First-principles data

Within revTPSS, L12 GaPt3 [Pm-3m, No. 221] (+4.5% axial strain along [001] at fixed cross-section) is found to have an electronic density of states near the Fermi level (within about 0.2 eV) of 0.697 states/eV per atom, an average v_F of 3.382 10⁵ m/s and a σ_uniaxial (tensile > 0) of 13.93 GPa.